Calculated properties

formula & space group & theory & elastic constant C44 [GPa] & Poisson's ratio (Hill average) & longitudinal speed of sound in a polycrystal [km/s] & transverse speed of sound in a polycrystal [km/s] & elastic Debye temperature [K] \\
\hline
RbSe4TlY2 & #187 & MACE-MPA-0 (machine-learned potential) & 18.02 & 0.255 & 3.425 & 1.964 & 207.2 \\